Compound & System & Functional & Remark & Interatomic distance across the newly formed H–C bond in the relaxed product [Å] & Interatomic distance across the newly formed Ru–N bond in the relaxed product [Å] \\
\hline
amorphous Si3N4 with 4.3 NH2 and 4.3 NH per nm² & reaction N-H* + Ru(dmbd)(CO)3 → N-Ru(CO)3(dmbd·H)* (Ru(dmbd)(CO)3 = tricarbonyl(2,3-dimethylbutadiene)ruthenium), 1.16 nm² cell & r2SCAN+rVV10 & its edge-sharing tetrahedra may be unusually reactive; one patch of a glass that a learned potential made; the slab has a lower form & 1.11 & 2.04 \\